Y3AsSe2 (Immm)
functional: isotropic Eliashberg theory in PBEsol
superconducting critical temperature Tc from the isotropic Eliashberg equations: 0.2 K

C14 Ru2Sc
functional: isotropic Eliashberg theory in PBEsol
superconducting critical temperature Tc from the isotropic Eliashberg equations: 6.8 K
measured: superconducting temperature 1.67 K (C14)

La3RhSe2 (#71), spin-orbit: if heavy
functional: isotropic Eliashberg theory in r²SCAN
superconducting critical temperature Tc from the isotropic Eliashberg equations: 0.8 K

N3ScZr2 (#71)
functional: isotropic Eliashberg theory in r²SCAN
superconducting critical temperature Tc from the isotropic Eliashberg equations: 3.5 K

Ni4CuAl3 (Cmmm), spin-orbit: if heavy
functional: isotropic Eliashberg theory in r²SCAN
superconducting critical temperature Tc from the isotropic Eliashberg equations: 0.0 K

Bi4La2Zn (#115)
functional: isotropic Eliashberg theory in PBEsol
superconducting critical temperature Tc from the isotropic Eliashberg equations: 0.0 K

Hf4ZrN5 (I4/m)
functional: isotropic Eliashberg theory in r²SCAN
superconducting critical temperature Tc from the isotropic Eliashberg equations: 10.9 K

SSb5Sc6 (#12)
functional: isotropic Eliashberg theory in r²SCAN
superconducting critical temperature Tc from the isotropic Eliashberg equations: 0.0 K

AgCa2Ga3 (#8)
functional: isotropic Eliashberg theory in r²SCAN
superconducting critical temperature Tc from the isotropic Eliashberg equations: 0.4 K

Sc5SeS4 (R-3m)
functional: isotropic Eliashberg theory in PBEsol
superconducting critical temperature Tc from the isotropic Eliashberg equations: 5.2 K

ScTiN2 (C2/m), spin-orbit: if heavy
functional: isotropic Eliashberg theory in r²SCAN
superconducting critical temperature Tc from the isotropic Eliashberg equations: 1.3 K

CoGe3Ho (#107)
functional: isotropic Eliashberg theory in r²SCAN
superconducting critical temperature Tc from the isotropic Eliashberg equations: 0.0 K

HfN4Zr5 (#12)
functional: isotropic Eliashberg theory in r²SCAN
superconducting critical temperature Tc from the isotropic Eliashberg equations: 3.5 K

γ-CuTi
functional: isotropic Eliashberg theory in r²SCAN
superconducting critical temperature Tc from the isotropic Eliashberg equations: 0.0 K

Ag3Mg (#139)
functional: isotropic Eliashberg theory in r²SCAN
superconducting critical temperature Tc from the isotropic Eliashberg equations: 0.0 K

Al2Cu15La2 (#166)
functional: isotropic Eliashberg theory in PBEsol
superconducting critical temperature Tc from the isotropic Eliashberg equations: 0.8 K